First-principles data

Task: estimate the DFT-HSE06 result for an Ag-for-Ti substitution in tetragonal STO [I4/mcm, #140] (charge -1, spin 1, about C1 symmetry, nucleus: Sr with 12 O at 2.60 to 2.98 Å, 3.37 Å from the atom with the most spin, mean of 4 alike) (remark: some of the distortion may be the host's own; the isotropic part lacks core polarization).
Answer: ⁸⁷Sr principal hyperfine coupling constant of smallest magnitude 0.54 MHz, principal HFCC A(⁸⁷Sr), intermediate in magnitude 0.60 MHz and ⁸⁷Sr hyperfine principal component A_zz (largest in magnitude) 0.61 MHz